{"compound": "orthorhombic Ca2CdBi2", "space_group": "Cmc21", "method": "PBEsol", "Hill-averaged shear modulus G_H [GPa]": 19.93, "polycrystalline Young's modulus (Hill) [GPa]": 50.17, "Hill-averaged Poisson ratio": 0.258, "isotropic aggregate V_P [km/s]": 3.010, "transverse sound velocity v_t of the polycrystalline aggregate [km/s]": 1.718, "elastic Debye temperature θ_D [K]": 182.9}
{"compound": "Hf6CoIn2", "space_group": "P-62m", "method": "PET-OMat-S (machine-learned potential)", "Hill-averaged shear modulus G_H [GPa]": 50.35, "polycrystalline Young's modulus (Hill) [GPa]": 129.8, "C11 [GPa]": 161.8, "C12 [GPa]": 82.05, "C13 [GPa]": 69.37, "C33 [GPa]": 159.7}